Calculated properties

* Mo [Im-3m], (110) surface, 8.9 Å film: DFT (r2SCAN) density of states N(E) averaged over approximately E$_{F}$ ± 0.2 eV 0.878 states/eV per atom
* HfTe2 [P-3m1]: DFT (LDA) density of states N(E) averaged over approximately E$_{F}$ ± 0.2 eV 0.303 states/eV per atom, average v$_{F}$ 5.205 10⁵ m/s
* hcp Re [P6$_{3}$/mmc, No. 194]: DFT (r2SCAN) density of states N(E) averaged over approximately E$_{F}$ ± 0.2 eV 0.761 states/eV per atom
* TaMoN2 [P3m1], (11-20) surface, 7.7 Å film: DFT (PBEsol) density of states N(E) averaged over approximately E$_{F}$ ± 0.2 eV 0.459 states/eV per atom